Computed values

Al₂CdPt in P3̄m1 was studied in DFT (PBEsol), where its unit cell dimension a equals 4.102 Å, its cell length c equals 5.401 Å, its density ρ equals 7.626 g cm⁻³, its mean nearest-neighbour distance equals 2.566 Å and its minimum nearest-neighbour distance equals 2.521 Å.

A neutral As antisite on the Ta site (As_{Ta}) in NbTaAsP in Imm2 (36-atom supercell, referenced to the pure elements) was studied in DFT (PBE) (remark: doubtful: it includes the strain energy of another functional's geometry), where its formation enthalpy equals 4.15 eV.

WTiSi₄ in F222 was studied in rev-vdW-DF2, where its density of states within about 0.2 eV of the Fermi energy equals 0.326 states/eV per atom.

ordered CdSe₀.₇₅S₀.₂₅ in P4̄3m was studied in Stillinger-Weber (force field), where its volume equals 27.0 Å³/atom.

The (0001) surface plane of GaInO₃ in R3̄ (19.1 Å thick layer) was studied in DFT (PBE), where its ionization potential (IP) equals 6.16 eV.

The (100) surface plane of PbLi₂GeS₄ in I4̄2m (16.2 Å thick layer) was studied in HSE06@PBE, where its computed band gap equals 2.73 eV. Measurements on bulk PbLi2GeS4 (tetragonal, I-42m) find a band gap of 2.41 eV.

A neutral Zn self-interstitial (Znᵢ) in ordered Cd₀.₇₅Zn₀.₂₅S in P3m1 (-2.4% biaxial strain in the (0001) plane of the ordered structure, 32-atom supercell) was studied in DFT-LDA, where its largest displacement magnitude among host-lattice atoms equals 0.234 Å.

The (11-20) surface of InAlSb2 in R3m (6.7 Å film) was studied in DFT (PBEsol), where its ionization potential (IP) equals 4.68 eV.

Within DFT (PBEsol), GaInLi₃ in R3m is found to have a unit cell dimension a of 4.525 Å, a cell length c of 14.14 Å, a density ρ of 4.080 g cm⁻³, a mean nearest-neighbour distance of 2.741 Å and a minimum nearest-neighbour distance of 2.720 Å.

A sheet of AlOCl in Pmmn (2 layers) was studied in r2SCAN+D3(BJ), where its cleaving energy equals 0.25 J m-2.

Within r2SCAN meta-GGA, a neutral Y vacancy in YN in P63/mmc (48-atom cell) (remark: doubtful: the moment doesn't fit the electron count, so bands are partly filled on this k-mesh) is found to have a M_tot per cell of 2.75 μB and a largest local magnetic moment (spin contribution) of 0.241 μB.

Within DFT (PBEsol), the (110) surface plane of Li (lithium) in Im3̄m (9.7 Å thick layer) is found to have a density of states within about 0.2 eV of the Fermi energy of 0.514 states/eV per atom.